Computed values

compound	system	method	remark	initial-state In 1s binding-energy shift (relative to its element's mean in the defect-free film) [eV]	initial-state In 1s binding-energy shift (relative to the same atom without the defect) [eV]
a-InGaZnO4 at a low density of 4.75 g/cm³	In atom (neighbours O at 2.03, 2.10, 2.15 and 2.23 Å; H at 1.83 Å; nearest metal Ga at 2.96 Å; 1.83 Å from the defect) at an O vacancy holding one H (charge +1; as H on metal; the missing O was bonded to 3 In; nearest metals In at 1.9 Å, In at 2.1 Å, In at 2.1 Å, Zn at 3.2 Å and Zn at 3.4 Å)	r²SCAN	not checked against measurements; a learned potential made the glass; without the cell's charged background, about 0.2 eV higher per unit of positive charge; with the core hole its sign may differ	0.10	0.51